Computed values

Compound & Symmetry & System & experimental value & Functional & Remark & Result \\
\hline
Bi₂HgO₄ & C2/m, #12 & - & - & r2SCAN+rVV10 & - & net spin moment 0.0 μB per atom \\
corundum-type O₃Ti₂ & - & - & density = 4.6 g/cm³ (trigonal) & PBEsol & - & mass density 4.69 g cm⁻³; decomposition energy ΔE_d (compound minus competing phases) 19 meV/atom; density of states at the Fermi energy 0.42 per eV per atom \\
Ta14S29 & P1 & (001) surface & - & r2SCAN+rVV10 & - & surface formation energy 0.1 J/m^2 \\
(001)-oriented Al₃Ge₇Hf₆Te₂ surface & I4̄m2, #119 & - & - & r2SCAN+rVV10 & - & WF 4.9 eV \\
(110)-oriented AlLiMg₂Te₄ surface & I4̄2m, #121 & against: water & - & HSE06, as a correction to r2SCAN+rVV10 & about 0.4 eV less on a face of like energy & E_vac − E_VBM (HSE06) 6.29 eV; HSE06 electron affinity 2.94 eV \\
YZrCN & P4/mmm & (110) surface & - & PET-MAD & - & machine learning force field (MLFF) energy of nondissociative NH₃ adsorption at MLFF-relaxed geometries -0.76 eV \\
(201̄)-oriented Ba₁₆NO₃₉ReW₇ surface & Cm, #8 & - & - & r²SCAN & - & surface formation energy 0.5 J/m^2 \\
Ac₂Mo₃O₁₂ & C2/c, #15 & - & - & r²SCAN & - & B_0 54 GPa \\
C₃Ta₂W & Pnma, #62 & - & - & r²SCAN & - & B_0 354 GPa \\
CuPt-ordered In₀.₅Ga₀.₅P & R3m, #160 & - & - & r2SCANh & - & cell volume per atom 23 Å3/atom \\
Mg₂₂O₂₇Ti₆ & Cmmm, #65 & - & - & r²SCAN & - & E_form -2.9 eV per atom \\
GeSc₄Te₃ & Cmmm, #65 & - & - & r2SCAN+rVV10 & - & E_form -1.3 eV per atom \\
Li2Ca4SiTe3 & Pmmn & (102) surface & - & r²SCAN & may be polar & surface formation energy 0.6 J/m^2 \\
Ni₇V₂ & C2/m, #12 & - & - & r²SCAN & - & modulus of rigidity 102 GPa; E 268 GPa \\
K2TeO3 & P-3 & (0001) surface & - & r2SCAN+rVV10 & may be polar & surface formation energy 0.7 J/m^2 \\
BaBi₄Li₂O₁₂ & C2/m, #12 & - & - & r2SCAN+rVV10 & - & computed energy gap 1.7 eV \\
(0001)-oriented As₂Be₂Ca surface & P3̄m1, #164 & - & - & r2SCAN+rVV10 & - & surface formation energy 0.7 J/m^2 \\
Bi₂S₃ & P3̄c1, #165 & - & Bi2S3 (phase not stated): band gap = 1.3 eV (direct, approximate) & rev-vdW-DF2 & - & computed energy gap 0.8 eV \\
K3Rh9In3Sn8 & R-3m & - & - & r2SCAN+rVV10 & - & elongation of the Wulff shape 1; fraction of the Wulff shape covered by the predominant {hkl} family 73 % \\
LaNb₃O₉ & P2₁2₁2₁, #19 & - & - & r²SCAN & - & cell volume per atom 12 Å3/atom \\
AlMg₂Ni₂ & I4/mmm, #139 & - & - & r²SCAN & - & mass density 4.40 g cm⁻³; decomposition energy ΔE_d (compound minus competing phases) 31 meV/atom; cohesive energy of the solid 3.60 eV per atom; density of states at the Fermi energy 0.48 per eV per atom \\
Cu₂GeHgSe₂Te₂ & C2, #5 & - & - & r2SCAN+rVV10 & - & E_form -0.2 eV per atom \\
B₂₂LiN₂₂ & P1̄, #2 & - & - & r2SCAN+rVV10 & - & E_form -1.3 eV per atom \\
Zr2MoAl3 & Cmcm & - & - & r²SCAN & - & E_form -0.5 eV per atom \\
Be₈C₅Mg₂ & I4/mmm, #139 & - & - & the study of doping limits (r2SCAN, against HSE06's band edges) & - & p-type dopability limit above the valence band edge -0.32 eV; upper limit of the Fermi level under n-type doping, measured down from the CBM 0.97 eV \\
O₅TaW & C2/c, #15 & - & - & r2SCAN+U & - & B_0 226 GPa \\
MnFe2Co & I4/mmm & (111) surface & - & r²SCAN & - & surface formation energy 2.5 J/m^2 \\
O₂SeSr₂Zn & R3m, #160 & - & - & r²SCAN & - & B_0 70 GPa \\
Cs₂HfSe₃ & C2/m, #12 & - & - & r2SCAN+rVV10 & - & cell volume per atom 40 Å3/atom \\
Cs₂F₁₀K₂Mg₃ & I4/mmm, #139 & - & - & r2SCAN+rVV10 & - & modulus of rigidity 34 GPa; E 86 GPa \\
CdIn₂N₄Sn & I4̄2m, #121 & - & - & the study of doping limits (r2SCAN, against HSE06's band edges) & - & p-type dopability limit above the valence band edge 2.08 eV; upper limit of the Fermi level under n-type doping, measured down from the CBM -1.82 eV \\
AuS₁₆Sc₃₁Se₃₂ & C2/m, #12 & - & - & r2SCANh & - & computed energy gap 1.6 eV \\